First-principles data

An O atom (bonded to 1 Ga and 2 Zn; 2.52 Å from the defect) at an O vacancy holding two H (charge +2; as one H on metal and a hydroxyl; the missing O was bonded to 2 Ga and 1 Zn; nearest metals Ga at 1.7 Å, Ga at 2.1 Å, Zn at 2.2 Å, Zn at 3.3 Å and Zn at 3.5 Å) in amorphous gallium-zinc oxide (1:1 Ga:Zn) was studied in LAK on r2SCAN geometries (remark: such values missed their lab check; a learned potential made the glass), where its electric quadrupole coupling constant C_Q of the O-17 nucleus equals 4.27 MHz.

Ti(CH3CH(CH3)OH)(CH3CH(CH3)O)3N adsorbed on N/Ti-terminated TiN(100) was studied in r2SCAN+rVV10//rev-vdW-DF2 (remark: the same calculation in rev-vdW-DF2 missed its lab check), where its formation energy w.r.t. Ti(s) + CH4(g) + H2O(g) + NH3(g) + H2(g) equals 1.55 eV.